Computed values

HISS run on C on Si's site near the interface of nitrided SiO2 on the polar faces of 4H-SiC, 3.9 Å into the 4H-SiC from interface 2, the C face, (000-1), of 4H-SiC against nitrided SiO2, at a site bonded to 4 C (remark: one site in one model; shallow levels aren't counted) finished: stable charge with the Fermi level at the VBM of 4H-SiC = 1 e, stable charge with the Fermi level at the CBM of 4H-SiC = 0.00 e